Simulation summary

monoclinic Sc$_{2}$ZrNbN$_{4}$ [P2/m] by r²SCAN => size of the Nb NMR quadrupolar coupling C$_{Q}$ 12.7 MHz, highest zero-field quadrupole resonance frequency of the Nb nuclei 1.95 MHz
orthorhombic ScAlB$_{3}$ [Cmcm] by r²SCAN => size of the Al NMR quadrupolar coupling C$_{Q}$ 11.3 MHz, highest zero-field quadrupole resonance frequency of the Al nuclei 3.37 MHz
La2IrPdC [P4/mmm] by r²SCAN => size of the Pd NMR quadrupolar coupling C$_{Q}$ 29.2 MHz, highest zero-field quadrupole resonance frequency of the Pd nuclei 8.77 MHz, V$_{zz}$(C) -3.81 ×10²¹ V/m², quadrupole asymmetry parameter for carbon 0.00
triclinic SrCuF$_{6}$ [P$\bar{1}$] by r²SCAN => size of the Cu NMR quadrupolar coupling C$_{Q}$ 70.8 MHz, highest zero-field quadrupole resonance frequency of the Cu nuclei 35.5 MHz